First-principles data

initially bare Al(110), after adsorbing 26.7 O per nm², 0.90 nm² cell; r2SCAN+rVV10 (remark: a rebuilt layer, which a real surface needn't reach); mean Bader charge of lifted surface Al bonded to 4 O from the added atoms, before modification: -0.01 e; mean Bader charge after the modification, lifted surface Al bonded to 4 O of the added atoms: 2.58 e; ⟨d_Al–Al⟩ of intact back bonds prior to surface modification (lifted surface Al bearing 4 added O): 2.788 angstrom; Al–Al distance following modification, averaged over the intact back bonds of a lifted surface Al carrying 4 added O: 2.928 angstrom
monoclinic Hf$_{0.5}$Zr$_{0.5}$O$_{2}$, space group P21/c, clamped to the polar phase's (001) plane at 0% biaxial strain, in its own lowest orientation, one quasi-random Hf16Zr16O64 cell; r2SCAN+rVV10; average AIM (Bader) charge of Hf: 2.72 e; average AIM (Bader) charge of Zr: 2.68 e; average AIM (Bader) charge of O: -1.35 e
gas-phase dissociative electron attachment e⁻ + HMe-amd → Me-amd⁻ + H, parent molecule: N,N'-dimethylacetamidine; ωB97M-V//ωB97X-D3(BJ) (remark: not checked against measurements); E$_{th}$ (thermochemical, 0 K): 2.35 eV
bare Ge(001)-2×1 surface, reaction Sn (adatom) + Ge (top layer) → Sn (top layer) + Ge (adatom) (an adatom's exchange into the top layer), 2.56 nm² cell; transition-state theory on r2SCAN+rVV10 (remark: not checked against measurements; its electronic state is in doubt); log10(k/s⁻¹) at 300 °C: 6.0; log10(k/s⁻¹) at 400 °C: 7.0; log10(k/s⁻¹) at 500 °C: 7.7
InGaZnO$_{4}$ (R3m) containing 1.4×10²¹ cm⁻³ of Hf_Zn defects (11.1% of Zn sites), crystal with Ga and Zn in separate layers, periodic array of neutral dopants, at the undoped r2SCAN lattice, no spin-orbit coupling; TASK on r2SCAN geometries (remark: the same calculation in HSE06 missed its lab check); Fermi energy measured from the top of the valence band: 4.503 eV; increase in the optical absorption threshold energy: 1.837 eV; optical effective mass of the conduction electrons: 0.631 m_e; unscreened plasma energy ħω_p: 2.44 eV
AlH* → Al* + H* on Al-terminated RuAl(100); RPBE//rev-vdW-DF2; forward barrier E$_{a}$,fwd, referenced to the adsorbed reactant: 0.70 eV
free-standing (100) slab of polar orthorhombic (Pca21) Hf$_{0.5}$Zr$_{0.5}$O$_{2}$ with 6 cation layers, polar axis c, Hf and Zr in alternate planes, 1×2 cell, bare, doped with 2 La for Hf and 1 O vacancy per 51 Å² cell, dopants in the middle layers; r2SCAN on r2SCAN+rVV10 geometries (remark: not checked against measurements; the doped film is only metastable; its sign can depend on which middle layer the dopants took); change in vacuum level difference upon doping (initially higher-E$_{vac}$ face minus initially lower-E$_{vac}$ face): -0.74 eV
gaseous ReMe, name: methylrhenium; binary-encounter-Bethe (BEB) theory on Hartree-Fock orbitals with an ωB97M-V threshold (remark: not checked against measurements; Hartree-Fock's electronic state may differ from DFT's); electron-impact TICS at 8 eV: 0.180 Å²; electron-impact TICS at 10 eV: 0.724 Å²; electron-impact TICS at 12 eV: 1.36 Å²; electron-impact TICS at 15 eV: 2.66 Å²; electron-impact TICS at 20 eV: 4.76 Å²; electron-impact TICS at 30 eV: 7.20 Å²
aqueous oxidation of the Si-H bond of Si(OSiH3)3-H (a cluster model of silicon's native oxide) by H2O2 with HF, 3 further explicit waters, etchant at 1 mol/L, its parts already together, multistep oxidation; LC-ωPBE-D3(BJ)/SMD//B3LYP-D4 (remark: this method missed its lab check); ΔG‡(25 °C, largest rise from reactants or any earlier minimum): 142.8 kJ/mol; lg(k/s⁻¹) per bond from Eyring theory at 25 °C and c(preassociated etchant) = 1 mol/L: -12.2
isolated neutral N–P atom pair, lowest electronic state found, relative to the separate atoms; scalar-relativistic CCSD(T) (remark: not checked against measurements); pair interaction energy at an interatomic distance of 0.8 Å: 67.92 eV; pair interaction energy at an interatomic distance of 0.9 Å: 36.36 eV; pair interaction energy at an interatomic distance of 1 Å: 16.83 eV; pair interaction energy at an interatomic distance of 1.1 Å: 5.379 eV; pair interaction energy at an interatomic distance of 1.2 Å: -1.009 eV; pair interaction energy at an interatomic distance of 1.3 Å: -4.298 eV
molybdenum mononitride (MoN) [Pnma, orthorhombic], H interstitial migration; PBEsol on rescaled r2SCAN geometries (remark: not checked against measurements); migration barrier for 3D diffusion without ZPE correction: 1.18 eV; migration energy E$_{m}$ for three-dimensional diffusion including r2SCAN ZPE: 1.17 eV
germanium (Ge) [Fd$\bar{3}$m, cubic], recoil event initiated on the germanium sublattice, bonded to 4 Ge, 144-atom cell at 0 K, kicked about 3° off [100], 52° from pointing at a bonded neighbour, on a line that passes 1.9 Å from the Ge atom 1.5 Å ahead, one trajectory after a recoil of 17.2 eV; r2SCAN molecular dynamics; PKA displacement at t = 663.73 fs: 5.55 angstrom
aqueous half-reaction [Pd(OH)3(H2O)3]⁺ + 2 H⁺ + 2 e⁻ ⇌ [Pd(OH)(H2O)3]⁺ + 2 H2O; r2SCAN-D4/SMD//B3LYP-D4 with no outer waters (remark: the same calculation in ωB97M-V/SMD missed its lab check; the method's mean absolute error on like measurements is 0.26 V); standard electrode potential vs SHE: 1.15 V
*Zn(C$_{2}$H$_{5}$)$_{2}$F → *Zn(C$_{2}$H$_{5}$)$_{2}$ + *F over Ru(0001); harmonic transition-state theory on r2SCAN+rVV10//rev-vdW-DF2 (remark: the same calculation in rev-vdW-DF2 missed its lab check on barriers; only an estimate, as no saddle converged; a reactant or product has no intact minimum; further bonds break past the saddle); log10 of the forward rate constant in s⁻¹ at 200 °C: 9.6; log10 of the forward rate constant in s⁻¹ at 300 °C: 10.3; log10 of the forward rate constant in s⁻¹ at 400 °C: 10.9
dissociative electron attachment to gas-phase CHFCl yielding CFCl⁻ + H; B2GP-PLYP-D3(BJ)//ωB97X-D3(BJ) (remark: not checked against measurements); E$_{th}$ (thermochemical, 0 K): 2.18 eV
diamond cubic silicon, B-S pair ($\mathrm{B_{Si}}$–$\mathrm{S_{Si}}$), charge 0, spin 1/2, about C3v symmetry, nucleus: Si with 1 B at 2.02 Å and 3 Si at 2.36 to 2.38 Å, 2.02 Å from the atom with the most spin, mean of 3 alike; r2SCAN on HSE06 geometries (remark: probably depends on the cell's size); Voronoi atomic spin population ρ: 0.008 electrons